Computed values

| Crystal | Symmetry | System | Theory | Remark | Result |
|---|---|---|---|---|---|
| C6H12N2PdS4 | #2 | - | r2SCAN+D3(BJ) | - | atomic volume 10.9 Å³ per atom |
| CdGeIn2O5 | #156 | - | HSE06 | - | computed direct band gap 1.969 eV |
| InSb2Se4 | Cm | R3m order | optB88-vdW | doubtful: it includes the strain energy of another functional's geometry | energy relative to the C2/m ordering with 40% unlike pairs 23.05 meV per atom |
| In2N7Sc2Y3 | #139 | - | r²SCAN | - | atomic volume 13.3 Å³ per atom |
| CH3N3O2S | #2 | - | HSE06+D3 | - | computed direct band gap 5.849 eV |
| Ba4Hf3O10 | #139 | uniaxial strain ε = -2% along [001] | r²SCAN | - | atomic volume 15.2 Å³ per atom |
| Fe2MnNi | #123 | biaxially strained by -0.8% in the (001) plane | MEAM (force field) | - | atomic volume 11.7 Å³ per atom |
| B3Cr5 | #140 | sheared by +1.12% between the [001] and [100] axes | r2SCAN+rVV10 | - | electronic density of states near the Fermi level (within about 0.4 eV) 0.747 states/eV per atom |
| Ag2Mn2NiO6 | #146 | pressurized to 6 GPa | HSE06 | - | maximum atom-resolved spin moment 2.964 μB |
| Hf2Se6Sn | #162 | - | BEEF-vdW | - | ΔH_f -0.95 eV atom⁻¹ |
| Nb2S10Sn3 | #12 | - | PET-OMat-S+D3(BJ) (machine-learned potential) | without LO-TO splitting | highest optical phonon frequency at Γ 358 cm⁻¹ |
| ordered Cd0.5Hg0.5Se0.75S0.25 | #6 | - | HSE06 | - | ΔH_f -0.51 eV atom⁻¹ |